According to rev-vdW-DF2, the band of the antisymmetric deformation of CH3 bonded to Si (4 modes per cell) at the reacting site before the step O-H* + O-SiMe2(NMe2)* → (O)2SiMe2* + HNMe2 (earlier: SiMe2(NMe2)2 binds at O-H and loses NMe2 as HNMe2) on amorphous InGaZnO<sub>4</sub> with 6.9 OH/nm² (simulation cell of 1.2 nm²) (remark: such values missed their lab check in r2SCAN+rVV10; one small patch, and a learned potential made the glass) has an intensity-weighted centroid of the harmonic frequencies of 1401 cm-1.
According to GGA-PBEsol, the band of the antisymmetric C-H stretch of CH3 bonded to N (the higher in wavenumber of 2 such; 2 modes per cell) at the reacting site after the step N-Hf(NH2)(NMe2)2* + NH3 → N-Hf(NH2)2(NMe2)* + HNMe2 (earlier: Hf(NMe2)4 binds at N-H and loses NMe2 as HNMe2, then NH3 replaces the grafted group's NMe2 with NH2, releasing HNMe2) on (0001)-oriented β-Si<sub>3</sub>N<sub>4</sub> with 6.0 NH<sub>2</sub> and 6.0 NH surface species per nm² (simulation cell of 1.5 nm²) (remark: such values missed their lab check in r2SCAN+rVV10; another conformer than in r2SCAN+rVV10; the product may have lower forms) has an intensity-weighted centroid of the harmonic frequencies of 3007 cm-1.
According to r2SCAN+rVV10, the band of the bend of OH bonded to two Hf (the 2nd highest in wavenumber of 4 such; one mode per cell) at the reacting site after the step O-H* + MoO2Cl2 → O-MoO2Cl* + HCl on amorphous HfO<sub>2</sub> with 6.7 OH/nm² (simulation cell of 1.2 nm²) (remark: such values missed their lab check in r2SCAN+rVV10; one small patch, and a learned potential made the glass; the product may have lower forms) has a harmonic frequency ω of 802 cm-1 and a ν̃_harm with H replaced by ²H of 604 cm-1.
At the rev-vdW-DF2 level, the band of the Si-O stretch of OH bonded to Hf and Si (one mode per cell) at the reacting site after the step O-HfCl(OH)2* + H2O → O-Hf(OH)3* + HCl (earlier: HfCl4 binds at O-H and loses Cl as HCl, then H2O replaces the grafted group's Cl with OH, releasing HCl (twice)) on α-cristobalite SiO2(101) with 4.9 single silanols per nm² (1.6 nm² cell) (remark: such values missed their lab check in r2SCAN+rVV10; the product may have lower forms) shows a harmonic frequency ω of 819 cm-1.
At the r²SCAN level, O on P's site next to P on In's site in zinc-blende InP in F-43m (charge +1, C3v symmetry, local vibrational mode: the 5th highest of 7 found about its light atoms, in a phonon gap) (remark: its lab check passed, but had no case like this; further local modes may be missing) shows a harmonic frequency ω of 221 cm-1 and a harmonic frequency ω with the defect oxygen atom labeled as ¹⁸O instead of ¹⁶O of 211 cm-1.
At the rev-vdW-DF2 level, the band of the Si-H stretch of SiH bonded to three Si (the lower in wavenumber of 2 such; one mode per cell) at the reacting site after the step SiH3CH3(g) → SiH3* + CH3* (at two bonded surface atoms (bare Si and bare Si)) on otherwise hydrogen-terminated Si(110) surface (simulation cell of 1.3 nm²) (remark: the product may have lower forms) shows a harmonic frequency ω of 2067 cm-1.
According to r2SCAN+rVV10, the band of the umbrella of CH3 bonded to Ir (one mode per cell) at the reacting site after the step SiMe3* → SiMe2* + Me* (earlier: SiMe3(NMe2) dissociates at its bond to NMe2) on clean Ir(111) surface (simulation cell of 1.0 nm²) (remark: such values missed their lab check in r2SCAN+rVV10; the product may have lower forms) has a harmonic frequency ω of 1186 cm-1 and a ν̃_harm with H replaced by ²H of 905 cm-1.
At the GGA-PBEsol level, the band of the Ga-N stretch of NH2 bonded to Ga (mixed with the torsion of NH2 bonded to Ga; 11 modes per cell) on GaN(0001) with NH<sub>2</sub> and NH<sub>3</sub> coadsorbed in a 3:1 ratio and occupying all top-layer Ga sites (simulation cell of 1.0 nm²) (remark: the slab has an unscreened polarization field) shows an intensity-weighted centroid of the harmonic frequencies of 532 cm-1.
According to rev-vdW-DF2, the band of the symmetric Ru-Al stretch of Al bonded to three Ru (one mode per cell) at the reacting site after the step AlMe2* → AlMe* + Me* (earlier: AlMe3 monomer dissociates at its bond to Me) on bare Ru(0001) (1.0 nm² cell) (remark: such values missed their lab check in r2SCAN+rVV10; one Me had left the Al atom beforehand, which the equation doesn't show; the product may have lower forms) has a harmonic frequency ω of 322 cm-1.
At the rev-vdW-DF2 level, the band of the antisymmetric C-H stretch of CH3 bonded to Pt (2 modes per cell) at the reacting site after the step Pt(MeCp)Me3 → Pt(MeCp)Me2* + Me* on clean Mo(110) surface (simulation cell of 1.1 nm²) (remark: such values missed their lab check in r2SCAN+rVV10; other bonds also changed, which the equation doesn't show; the product may have lower forms) shows an intensity-weighted centroid of the harmonic frequencies of 3018 cm-1.
According to HSE06 at r2SCAN's lattice, a C–Y defect pair (C<sub>N</sub>–Y<sub>Al</sub>) in wurtzite aluminum nitride in P6<sub>3</sub>mc, #186 (charge +3, C1 symmetry, local vibrational mode: the only one, mainly a stretch of N-C) (remark: the structure may be metastable in r2SCAN) has a harmonic frequency ω of 1225 cm-1.
At the r²SCAN level, an In–H defect pair (In<sub>Zn</sub>–H<sub>i</sub>) in zinc-blende ZnSe (charge 0, C3v symmetry, local vibrational mode: the 2nd highest of 2, a bend or wag of H across its bond to In, 2-fold degenerate) shows a harmonic frequency ω of 689 cm-1, a vibrational wavenumber in the harmonic approximation using a cell with 64 sites and a single k point of 703 cm-1 and a harmonic frequency with the defect's H replaced by D of 492 cm-1.
According to HSE06 at r2SCAN's lattice, an Al–F defect pair (Al<sub>La</sub>–F<sub>O</sub>) in hexagonal lanthana (charge +1, at a 6-fold site of O, Cs symmetry, local vibrational mode: the 2nd highest of 4) (remark: its lab check passed, but had no case like this) has a vibrational wavenumber in the harmonic approximation using a cell with 70 sites and a single k point of 671 cm-1.
At the r²SCAN level, a Ca–Si defect pair (Ca<sub>Y</sub>–Si<sub>Y</sub>) in C-type yttria (charge +1, C1 symmetry, local vibrational mode: the 4th highest of 4, mainly a stretch of O-Si) (remark: its lab check passed, but had no case like this) shows a harmonic frequency ω of 740 cm-1, an ω<sub>harm</sub> (defect ²⁸Si → ³⁰Si) of 736 cm-1 and a harmonic wavenumber after ¹⁶O → ¹⁸O isotopic substitution of one oxygen atom 1.69 Å from the defect's silicon of 719 cm-1.
According to r2SCAN+rVV10, the band of the Ta-O stretch of OH bonded to Ta (the lower in wavenumber of 2 such; one mode per cell) on amorphous Ta2O5 with 4.7 OH per nm² (1.3 nm² cell) (remark: such values missed their lab check in r2SCAN+rVV10; one small patch, and a learned potential made the glass; less sure, as it couples to atoms that were held) has a harmonic frequency ω of 576 cm-1 and a ν̃_harm with H replaced by ²H of 571 cm-1.
At the HSE06 at r2SCAN's lattice level, an As–H defect pair (As<sub>Ga</sub>–H<sub>i</sub>) in zinc-blende gallium(III) arsenide in F-43m, #216 (charge +1, C3v symmetry, local vibrational mode: the highest of 2, mainly a stretch of As-H) shows a vibrational wavenumber in the harmonic approximation using a cell with 64 sites and a single k point of 2079 cm-1.
According to PBEsol at r2SCAN's lattice, a Ca–N defect pair (Ca<sub>Ga</sub>–N<sub>O</sub>) in beta-gallium(III) oxide in C2/m, #12 (charge +3, at a 6-fold site of Ga and a 3-fold site of O, C1 symmetry, local vibrational mode: the highest of 2) (remark: its lab check passed, but had no case like this) has a harmonic frequency ω of 1080 cm-1.
At the RPBE at r2SCAN's lattice level, C on Si's site next to C on Si's site in 3C-SiC in F-43m (3C polytype, charge +1, Cs symmetry, local vibrational mode: the highest of 5) (remark: may lie within the host's longitudinal optical band) shows a harmonic frequency ω of 987 cm-1.
According to HSE, a N–O defect pair (N<sub>Ge</sub>–O<sub>i</sub>) in diamond-cubic germanium (at the measured lattice, charge -1, C1 symmetry, local vibrational mode: the 3rd highest of 4) has a vibrational wavenumber in the harmonic approximation using a cell with 64 sites and a single k point of 598 cm-1.
At the r²SCAN level, a Zn–H defect pair (Zn<sub>Cu</sub>–H<sub>i</sub>) in cuprite copper(I) oxide (charge 0, C1 but nearly Cs symmetry, local vibrational mode: the 2nd highest of 3) (remark: the structure may be metastable in r2SCAN) shows a harmonic frequency ω of 773 cm-1.
At the HSE06 at r2SCAN's lattice level, a Si–vacancy defect pair (Si<sub>In</sub>–V<sub>O</sub>) in bixbyite indium(III) oxide in Ia-3, #206 (charge +3, C1 symmetry, local vibrational mode: the 3rd highest of 4, mainly a stretch of O-Si) (remark: its lab check passed, but had no case like this) shows a harmonic frequency ω of 781 cm-1.
At the PBEsol at r2SCAN's lattice level, a N–Zn defect pair (N<sub>O</sub>–Zn<sub>Sn</sub>) in rutile stannic oxide (charge +3, C1 symmetry, local vibrational mode: the 2nd highest of 3, an asymmetric O-N-O stretch) (remark: its lab check passed, but had no case like this) shows a harmonic frequency ω of 1156 cm-1.